We ran transition-state theory on optB88-vdW//r2SCAN+rVV10 on the reaction Mo(NtBu)2(NMe2)2 → Mo(NtBu)2(NMe2)* + NMe2* (Mo(NtBu)2(NMe2)2 = bis(tert-butylimido)bis(dimethylamido)molybdenum) at a full inhibitor layer of trimethoxy(propyl)silane (bound by Si(nPr)(OMe)3 → SiC5H13O2* + CH2O* + ½ H2; 2.0 per nm²) on clean (110) surface of molybdenum (1.54 nm² supercell, gas pressure 10 Pa) (remark: not checked against measurements; a product has no bond to the surface, and might desorb; the inhibitors move aside, over an unknown barrier; with estimated vibrations) and found that its common logarithm of the rate coefficient for the reverse process (per second) at 250 °C is 2.0.